Simulation summary

According to rev-vdW-DF2, N$_2$/θ-CuAl$_2$(001) (Al-terminated) (remark: this method missed its lab check on binding energies; the surface itself rearranges) has a harmonic-oscillator adsorption free energy at 10 Pa, 200 °C of 0.75 eV, a harmonic-oscillator adsorption free energy at 10 Pa, 300 °C of 1.00 eV and a harmonic-oscillator adsorption free energy at 10 Pa, 400 °C of 1.25 eV.

At the optB88-vdW//rev-vdW-DF2 level, TiI4 on N/Ti-terminated TiN(100) (remark: the same calculation in rev-vdW-DF2 missed its lab check on binding energies; an adsorbed state has a lower form, perhaps behind a barrier) shows a harmonic-oscillator adsorption free energy at 10 Pa, 200 °C of -0.83 eV, a harmonic-oscillator adsorption free energy at 10 Pa, 300 °C of -0.56 eV and a harmonic-oscillator adsorption free energy at 10 Pa, 400 °C of -0.30 eV.

At the r2SCAN+rVV10//rev-vdW-DF2 level, CH$_3$CHCCCH$_2$ adsorbed on Ru/Si-terminated CsCl-type RuSi(110) (remark: the same calculation in rev-vdW-DF2 missed its lab check on binding energies) shows a harmonic-oscillator adsorption free energy at 10 Pa, 200 °C of -1.19 eV, a harmonic-oscillator adsorption free energy at 10 Pa, 300 °C of -0.87 eV and a harmonic-oscillator adsorption free energy at 10 Pa, 400 °C of -0.56 eV.

At the optB88-vdW//rev-vdW-DF2 level, Si$_2$Cl$_6$ on Ni/Si-terminated NiSi(111) (remark: the same calculation in rev-vdW-DF2 missed its lab check on binding energies) shows a harmonic-oscillator adsorption free energy at 10 Pa, 200 °C of 0.60 eV, a harmonic-oscillator adsorption free energy at 10 Pa, 300 °C of 0.86 eV and a harmonic-oscillator adsorption free energy at 10 Pa, 400 °C of 1.11 eV.

According to rev-vdW-DF2, Si-terminated HfSi(210) (lattice constants b < c < a) with adsorbed O$_2$ (remark: this method missed its lab check on binding energies; some starts fell apart, so it may be short-lived) has a harmonic-oscillator adsorption free energy at 10 Pa, 200 °C of -1.69 eV, a harmonic-oscillator adsorption free energy at 10 Pa, 300 °C of -1.45 eV and a harmonic-oscillator adsorption free energy at 10 Pa, 400 °C of -1.21 eV.

At the rev-vdW-DF2 level, HCOOH_ads on ruthenium (10-11) (remark: this method missed its lab check on binding energies) shows a harmonic-oscillator adsorption free energy at 10 Pa, 200 °C of 0.26 eV, a harmonic-oscillator adsorption free energy at 10 Pa, 300 °C of 0.54 eV and a harmonic-oscillator adsorption free energy at 10 Pa, 400 °C of 0.81 eV.

At the r2SCAN+rVV10//rev-vdW-DF2 level, C2H6 adsorbed on Ni(111) (remark: the same calculation in rev-vdW-DF2 missed its lab check on binding energies) shows a harmonic-oscillator adsorption free energy at 10 Pa, 200 °C of 0.64 eV, a harmonic-oscillator adsorption free energy at 10 Pa, 300 °C of 0.83 eV and a harmonic-oscillator adsorption free energy at 10 Pa, 400 °C of 1.01 eV.

According to optB88-vdW//rev-vdW-DF2, AlHF$_2$ on Al/Ni-terminated NiAl(110) (remark: the same calculation in rev-vdW-DF2 missed its lab check on binding energies) has a harmonic-oscillator adsorption free energy at 10 Pa, 200 °C of -0.56 eV, a harmonic-oscillator adsorption free energy at 10 Pa, 300 °C of -0.30 eV and a harmonic-oscillator adsorption free energy at 10 Pa, 400 °C of -0.04 eV.

At the optB88-vdW//rev-vdW-DF2 level, CoI$_2$ on Al/Co-terminated CoAl(110) (remark: the same calculation in rev-vdW-DF2 missed its lab check on binding energies) shows a harmonic-oscillator adsorption free energy at 10 Pa, 200 °C of -2.47 eV, a harmonic-oscillator adsorption free energy at 10 Pa, 300 °C of -2.19 eV and a harmonic-oscillator adsorption free energy at 10 Pa, 400 °C of -1.91 eV.

At the r2SCAN+rVV10//rev-vdW-DF2 level, adsorbed cyclo-C(CH$_2$)CHCHCHCH on the (211) surface of rhodium (remark: the same calculation in rev-vdW-DF2 missed its lab check on binding energies; the slab's lower magnetic state isn't used) shows a harmonic-oscillator adsorption free energy at 10 Pa, 200 °C of -2.81 eV, a harmonic-oscillator adsorption free energy at 10 Pa, 300 °C of -2.52 eV and a harmonic-oscillator adsorption free energy at 10 Pa, 400 °C of -2.23 eV.

At the RPBE//rev-vdW-DF2 level, NiCp(NO) adsorbed on Ni-terminated δ-Ni2Si(100) (axes b < a < c) (remark: the same calculation in rev-vdW-DF2 missed its lab check on binding energies) shows a harmonic-oscillator adsorption free energy at 10 Pa, 200 °C of -0.02 eV, a harmonic-oscillator adsorption free energy at 10 Pa, 300 °C of 0.26 eV and a harmonic-oscillator adsorption free energy at 10 Pa, 400 °C of 0.53 eV.

At the RPBE//rev-vdW-DF2 level, adsorbed CH$_2$NH on β-phase Mo$_2$N(001) with a mixed Mo–N termination (remark: the same calculation in rev-vdW-DF2 missed its lab check on binding energies) shows a harmonic-oscillator adsorption free energy at 10 Pa, 200 °C of -0.19 eV, a harmonic-oscillator adsorption free energy at 10 Pa, 300 °C of 0.09 eV and a harmonic-oscillator adsorption free energy at 10 Pa, 400 °C of 0.36 eV.

According to RPBE//rev-vdW-DF2, CH$_2$CHCHCH$_2$_ads on iridium (211) (remark: the same calculation in rev-vdW-DF2 missed its lab check on binding energies) has a harmonic-oscillator adsorption free energy at 10 Pa, 200 °C of -0.88 eV, a harmonic-oscillator adsorption free energy at 10 Pa, 300 °C of -0.60 eV and a harmonic-oscillator adsorption free energy at 10 Pa, 400 °C of -0.32 eV.

At the r2SCAN+rVV10//rev-vdW-DF2 level, cyclo[CH2CH2CH2CHCH] adsorbed on Si-terminated ZrSi2(021) (axes c < a < b) (remark: the same calculation in rev-vdW-DF2 missed its lab check on binding energies) shows a harmonic-oscillator adsorption free energy at 10 Pa, 200 °C of -0.13 eV, a harmonic-oscillator adsorption free energy at 10 Pa, 300 °C of 0.15 eV and a harmonic-oscillator adsorption free energy at 10 Pa, 400 °C of 0.43 eV.

According to optB88-vdW//rev-vdW-DF2, cod adsorbed on Si-terminated PtSi(011) (axes b < a < c) (cod: 1,5-cyclooctadiene) (remark: the same calculation in rev-vdW-DF2 missed its lab check on binding energies) has a harmonic-oscillator adsorption free energy at 10 Pa, 200 °C of -0.56 eV, a harmonic-oscillator adsorption free energy at 10 Pa, 300 °C of -0.27 eV and a harmonic-oscillator adsorption free energy at 10 Pa, 400 °C of 0.01 eV.

According to RPBE//rev-vdW-DF2, Si$_2$H$_6$ on Co/Si-terminated CoSi(100) (remark: the same calculation in rev-vdW-DF2 missed its lab check on binding energies; some starts fell apart, so it may be short-lived) has a harmonic-oscillator adsorption free energy at 10 Pa, 200 °C of -0.07 eV, a harmonic-oscillator adsorption free energy at 10 Pa, 300 °C of 0.19 eV and a harmonic-oscillator adsorption free energy at 10 Pa, 400 °C of 0.45 eV.

According to r2SCAN+rVV10//rev-vdW-DF2, O$_3$_ads on copper (111) (remark: the same calculation in rev-vdW-DF2 missed its lab check on binding energies; some starts fell apart, so it may be short-lived) has a harmonic-oscillator adsorption free energy at 10 Pa, 200 °C of -1.75 eV, a harmonic-oscillator adsorption free energy at 10 Pa, 300 °C of -1.50 eV and a harmonic-oscillator adsorption free energy at 10 Pa, 400 °C of -1.25 eV.

According to rev-vdW-DF2, AlH(CH$_3$)Cl on Al/Rh-terminated RhAl(110) (remark: this method missed its lab check on binding energies) has a harmonic-oscillator adsorption free energy at 10 Pa, 200 °C of -1.33 eV, a harmonic-oscillator adsorption free energy at 10 Pa, 300 °C of -1.07 eV and a harmonic-oscillator adsorption free energy at 10 Pa, 400 °C of -0.81 eV.

At the r2SCAN+rVV10//rev-vdW-DF2 level, SiF4 adsorbed on Mo/Si-terminated tetragonal MoSi2(110) (remark: the same calculation in rev-vdW-DF2 missed its lab check on binding energies) shows a harmonic-oscillator adsorption free energy at 10 Pa, 200 °C of 0.70 eV, a harmonic-oscillator adsorption free energy at 10 Pa, 300 °C of 0.92 eV and a harmonic-oscillator adsorption free energy at 10 Pa, 400 °C of 1.12 eV.

According to r2SCAN+rVV10//rev-vdW-DF2, iPr-dad adsorbed on Co/Si-terminated CoSi2(110) (iPr-dad: 1,4-diisopropyl-1,4-diazabutadiene) (remark: the same calculation in rev-vdW-DF2 missed its lab check on binding energies) has a harmonic-oscillator adsorption free energy at 10 Pa, 200 °C of -1.50 eV, a harmonic-oscillator adsorption free energy at 10 Pa, 300 °C of -1.17 eV and a harmonic-oscillator adsorption free energy at 10 Pa, 400 °C of -0.85 eV.

At the optB88-vdW//rev-vdW-DF2 level, CH$_2$CCH$_2$_ads on platinum (111) (remark: the same calculation in rev-vdW-DF2 missed its lab check on binding energies) shows a harmonic-oscillator adsorption free energy at 10 Pa, 200 °C of -0.90 eV, a harmonic-oscillator adsorption free energy at 10 Pa, 300 °C of -0.62 eV and a harmonic-oscillator adsorption free energy at 10 Pa, 400 °C of -0.35 eV.

According to RPBE//rev-vdW-DF2, adsorbed Al(N(CH$_3$)$_2$)F$_2$ on γ-TiAl(110) with Al termination (remark: the same calculation in rev-vdW-DF2 missed its lab check on binding energies) has a harmonic-oscillator adsorption free energy at 10 Pa, 200 °C of -0.19 eV, a harmonic-oscillator adsorption free energy at 10 Pa, 300 °C of 0.10 eV and a harmonic-oscillator adsorption free energy at 10 Pa, 400 °C of 0.38 eV.

At the optB88-vdW//rev-vdW-DF2 level, adsorbed cyclo-CH$_2$CH$_2$CH$_2$CH$_2$CH$_2$CH$_2$ on the (321) surface of molybdenum (remark: the same calculation in rev-vdW-DF2 missed its lab check on binding energies) shows a harmonic-oscillator adsorption free energy at 10 Pa, 200 °C of 0.36 eV, a harmonic-oscillator adsorption free energy at 10 Pa, 300 °C of 0.60 eV and a harmonic-oscillator adsorption free energy at 10 Pa, 400 °C of 0.82 eV.

At the RPBE//rev-vdW-DF2 level, Al(C$_2$H$_5$)$_2$F on the Al-terminated (100) surface of RuAl (remark: the same calculation in rev-vdW-DF2 missed its lab check on binding energies) shows a harmonic-oscillator adsorption free energy at 10 Pa, 200 °C of 0.46 eV, a harmonic-oscillator adsorption free energy at 10 Pa, 300 °C of 0.76 eV and a harmonic-oscillator adsorption free energy at 10 Pa, 400 °C of 1.05 eV.

At the rev-vdW-DF2 level, SiI$_4$ on the Si-terminated (10-12) surface of NbSi$_2$ (remark: this method missed its lab check on binding energies; some starts fell apart, so it may be short-lived) shows a harmonic-oscillator adsorption free energy at 10 Pa, 200 °C of 0.37 eV, a harmonic-oscillator adsorption free energy at 10 Pa, 300 °C of 0.63 eV and a harmonic-oscillator adsorption free energy at 10 Pa, 400 °C of 0.88 eV.

According to optB88-vdW//rev-vdW-DF2, CH$_3$ on Al/Sc-terminated Al$_3$Sc(111) (remark: the same calculation in rev-vdW-DF2 missed its lab check on binding energies) has a harmonic-oscillator adsorption free energy at 10 Pa, 200 °C of -0.91 eV, a harmonic-oscillator adsorption free energy at 10 Pa, 300 °C of -0.67 eV and a harmonic-oscillator adsorption free energy at 10 Pa, 400 °C of -0.44 eV.

At the RPBE//rev-vdW-DF2 level, RhF$_5$ on Si-terminated RhSi(011) (MnP prototype, axes b < a < c) (remark: the same calculation in rev-vdW-DF2 missed its lab check on binding energies) shows a harmonic-oscillator adsorption free energy at 10 Pa, 200 °C of -4.05 eV, a harmonic-oscillator adsorption free energy at 10 Pa, 300 °C of -3.77 eV and a harmonic-oscillator adsorption free energy at 10 Pa, 400 °C of -3.49 eV.

At the RPBE//rev-vdW-DF2 level, N$_2$_ads on tungsten (110) (remark: the same calculation in rev-vdW-DF2 missed its lab check on binding energies) shows a harmonic-oscillator adsorption free energy at 10 Pa, 200 °C of 0.26 eV, a harmonic-oscillator adsorption free energy at 10 Pa, 300 °C of 0.50 eV and a harmonic-oscillator adsorption free energy at 10 Pa, 400 °C of 0.74 eV.

At the optB88-vdW//rev-vdW-DF2 level, CH$_3$C(CH$_3$)O(ads) on Si-terminated TiSi$_2$(111), C54 phase (remark: the same calculation in rev-vdW-DF2 missed its lab check on binding energies) shows a harmonic-oscillator adsorption free energy at 10 Pa, 200 °C of 0.22 eV, a harmonic-oscillator adsorption free energy at 10 Pa, 300 °C of 0.52 eV and a harmonic-oscillator adsorption free energy at 10 Pa, 400 °C of 0.81 eV.

According to r2SCAN+rVV10//rev-vdW-DF2, cyclic CH(SiCl$_3$)CHCHCHCH adsorbed on Si-terminated NiSi$_2$(111) (remark: the same calculation in rev-vdW-DF2 missed its lab check on binding energies) has a harmonic-oscillator adsorption free energy at 10 Pa, 200 °C of -0.14 eV, a harmonic-oscillator adsorption free energy at 10 Pa, 300 °C of 0.16 eV and a harmonic-oscillator adsorption free energy at 10 Pa, 400 °C of 0.47 eV.

At the RPBE//rev-vdW-DF2 level, C2H4 adsorbed on Si/Ti-terminated Ti5Si3(0001) (remark: the same calculation in rev-vdW-DF2 missed its lab check on binding energies; its magnetic state may differ from rev-vdW-DF2's; the program warned about an electronic state) shows a harmonic-oscillator adsorption free energy at 10 Pa, 200 °C of 0.15 eV, a harmonic-oscillator adsorption free energy at 10 Pa, 300 °C of 0.41 eV and a harmonic-oscillator adsorption free energy at 10 Pa, 400 °C of 0.66 eV.

According to optB88-vdW//rev-vdW-DF2, Al(CH3CH(CH2)CH3)2(N(CH3)2) adsorbed on Al-terminated Al3Ta(110) (remark: the same calculation in rev-vdW-DF2 missed its lab check on binding energies) has a harmonic-oscillator adsorption free energy at 10 Pa, 200 °C of -0.56 eV, a harmonic-oscillator adsorption free energy at 10 Pa, 300 °C of -0.23 eV and a harmonic-oscillator adsorption free energy at 10 Pa, 400 °C of 0.09 eV.